DFT results

1. AlF + H3Si–SiH2OH insertion reaction: ωB97M-V (Psi4, def2-TZVPD) reaction energy -32.08 kJ/mol, singlet-triplet gap of the attacker 357.45 kJ/mol